DFT results

Crystal; Space group; System; Theory; Computed band gap [eV]; experimental value
Rb2GeF4Br2; I4/mmm; +2.25% biaxial strain in the (100) plane; B3PW91; 5.7; -
Nb4TaTiN6; P-6m2; -; hybrid DFT (HSE06); 0.0; -
TaGaBa2O6; Fm-3m; on the lattice of Ba2InTaO6; LC-ωPBE; 10.5; -
AuZnKSe2; Cmme; -; r2SCAN+D3(BJ); 1.7; -
MgHg3Te4; P-43m; -; hybrid DFT (HSE06); 0.7; -
CuPt-ordered AlGaAs2; R3m; -; DFT (PBEsol); 0.8; -
Hg2Cd3MgS6; P3m1; -; hybrid DFT (HSE06); 1.3; -
Al2Sr3O6; I4/mmm; -; B3PW91; 3.9; Al2Sr3O6 (Pa-3): band gap 6.3 eV
HfLu2MgO6; R3; -; DD-RSH-CAM; 7.9; -
In3NSb2; P3m1; -; hybrid DFT (HSE06); 0.0; -
AgLi2PS4; I-42m; -; hybrid DFT (HSE06); 3.2; -
Ni6TiZr; Cmmm; -; HISS+SOC; 0.0; -
YAsO4; I41/a; on the lattice of ScAsO4; GW (G0W0 from HSE06); 8.3; -
SiH3Br; Cmc21; at 3 GPa; GW (G0W0 from PBE); 6.7; -
ScAlNAs; R3m; -; BEEF-vdW; 0.0; -
Co4ZrTaSi4; Cmmm; -1.6% biaxial strain in the (001) plane; hybrid DFT (HSE06); 0.0; -